DFT results

formula & space group & functional & result & experiment \\
\hline
Li3Cd2SbO6 & C2/m & HISS & computed band gap by HISS 4.39 eV; computed excess of the least direct gap over the band gap by HISS 0.35 eV & - \\
Ba2CaO2Br2 & I4/mmm & HISS & computed band gap by HISS 5.22 eV; computed excess of the least direct gap over the band gap by HISS 0.02 eV & - \\
Ag2GeO3 & P212121 & HISS & computed band gap by HISS 2.04 eV; computed excess of the least direct gap over the band gap by HISS 0.00 eV & Ag2GeO3 (phase not stated): band gap = 1.8 eV \\
BeS & R3m & HISS & computed band gap by HISS 5.23 eV; computed excess of the least direct gap over the band gap by HISS 1.23 eV & BeS (F-43m): band gap = 5.5 eV \\
Ba2LuHfHO5 & P4/mmm, No. 123 & HISS & computed band gap by HISS 5.63 eV; computed excess of the least direct gap over the band gap by HISS 0.00 eV & - \\
ZnBe4S5 & I-4 & HISS & computed band gap by HISS 4.66 eV; computed excess of the least direct gap over the band gap by HISS 0.49 eV & - \\
Ga11AlO18 & P3, No. 143 & HISS & computed band gap by HISS 6.07 eV & - \\
Tl2GeO3 & Cmce, No. 64 & HISS & computed band gap by HISS 3.34 eV; computed excess of the least direct gap over the band gap by HISS 0.15 eV & - \\
CdIn2SiP4 & I-42m & HISS & computed band gap by HISS 2.54 eV; computed excess of the least direct gap over the band gap by HISS 0.00 eV & - \\
Y2Zn6Th2O6S7 & P-4m2, No. 115 & HISS & computed band gap by HISS 3.97 eV; computed excess of the least direct gap over the band gap by HISS 0.03 eV & - \\
As2SeS2 & P21/c, No. 14 & HISS & computed band gap by HISS 2.12 eV; computed excess of the least direct gap over the band gap by HISS 0.10 eV & As2SeS2 (amorphous): optical gap = 1.79 eV (298 K, glass; edge at 15% transmission, 0.178 cm thick (absorption about 8 cm-1), optical transmission) \\
B7N5 & C2/m, No. 12 & HISS & computed band gap by HISS 1.60 eV; computed excess of the least direct gap over the band gap by HISS 0.11 eV & - \\
ZnIn2SiP4 & Pc & HISS & computed band gap by HISS 2.34 eV; computed excess of the least direct gap over the band gap by HISS 0.00 eV & - \\
SiI2 & Pnma, No. 62 & HISS & computed band gap by HISS 2.06 eV; computed excess of the least direct gap over the band gap by HISS 0.09 eV & - \\
Mg3ZnO4 & Pm-3m, No. 221 & HISS & computed band gap by HISS 5.28 eV; computed excess of the least direct gap over the band gap by HISS 1.19 eV & - \\
Hg3Cd2Be5Te10 & C2, No. 5 & HISS & computed band gap by HISS 2.46 eV; computed excess of the least direct gap over the band gap by HISS 0.00 eV & - \\